First-principles data

dysprosium silver telluride DyAgTe$_2$ (P$\bar{4}$2$_1$m), (100) facet, 3.5 Å thick by DFT-LDA -> electron affinity 4.60 eV
Li$_2$Ba$_2$SbBi (P$\bar{6}$m2), (11$\bar{2}$0) facet, 7.4 Å thick by r²SCAN -> electron affinity 2.93 eV
magnesium fluoride, (110) thin film, film thickness ~10 Å by DFT-LDA -> electron affinity 3.31 eV
radium cadmium antimonide RaCd$_2$Sb$_2$ (P$\bar{3}$m1), (11$\bar{2}$0) facet, 12.0 Å thick by r²SCAN -> electron affinity 3.06 eV